{"compound": "InMgSrBa (1 1 0) surface", "space_group": "F4̄3m, #216", "system": "8.8 Å slab", "method": "HSE06", "remark": "doubtful", "N(E) within ~0.2 eV of E_F [states/eV per atom]": 0.776}